First-principles data

crystal, case, method, remark, "adsorption energy prior to reaction, negative for binding [eV]", ΔE_rxn from the separated reactants to the separated products [eV], "pre-desorption reaction energy, from separated reactants to adsorbed products [eV]", desorption energy E_des (gaseous product) [eV]
"hydroxylated (101) surface of α-cristobalite SiO2, 4.9 OH nm⁻², all single silanols", "reaction O-Hf(C5H5)(NMe2)2* + N2H4 → O-Hf(C5H5)(NMe2)(NHNH2)* + HNMe2 (co-reactant's ligand exchange; following O-H* + HfCp(NMe2)3 → O-Hf(C5H5)(NMe2)2* + HNMe2; the grafted Hf is bonded to one O of the surface), periodic surface cell, 1.63 nm²", r2SCAN+rVV10, not checked against measurements, -0.92, -0.45, -0.64, 0.20